First-principles data

With N12, we obtain for Ti2IrSi2(100) surface (space group No. 127) (slab thickness = 9.1 Å) an E_surf of 2.72 J/m^2. With hybrid DFT (HSE06), we obtain for ZrTi2C3 (space group I4/mmm) an electronic density of states near the Fermi level (within about 0.2 eV) of 0.098 states/eV per atom. With DFT (r2SCAN), we obtain for Hf2Sb(001) surface (space group No. 139) (slab thickness = 18.9 Å) an electronic density of states near the Fermi level (within about 0.2 eV) of 1.052 states/eV per atom. With HISS, we obtain for HfPt6Ga (space group No. 123) a calculated band-gap energy of 0.00 eV. Calculations on TiNiSi(10-10) surface (space group No. 189) (slab thickness = 20.9 Å) with hybrid DFT (HSE06) (remark: doubtful: it includes the strain energy of another functional's geometry) yield an E_surf of 2.78 J/m^2. With PET-OMat-S (machine-learned potential), we obtain for HfCoSi3 (space group No. 65) (remark: without LO-TO splitting) a top zone-centre optical mode of 517 1/cm. Calculations on zircon-type PrCrO4(100) surface (slab thickness = 7.2 Å) with DFT (PBEsol) yield a calculated band-gap energy of 0.00 eV. With N12, we obtain for InSb3Se6(010) surface (space group No. 11) (slab thickness = 4.1 Å) an electron affinity χ of 3.55 eV. With HISS, we obtain for the (110) surface of Mo2IrCo (space group P4/mmm) (3.8 Å film) a calculated band-gap energy of 0.00 eV. With hybrid DFT (HSE06), we obtain for a neutral Ta-on-Hf antisite (site 2 of 2) in Hf3Ta2NbC6 (space group P-3m1) (36-atom cell) an electronic density of states near the Fermi level (within about 0.4 eV) of 0.228 states/eV per atom. With OFR2, we obtain for a neutral missing Ir atom in IrPt7 (space group No. 225) (simulation box of 32 atoms) an electronic density of states near the Fermi level (within about 0.4 eV) of 1.545 states/eV per atom. With DFT (PBEsol), we obtain for Pt6Ni5Si(010) surface (space group No. 65) (slab thickness = 11.5 Å) a net magnetic moment μ of 0.32 μ_B/atom.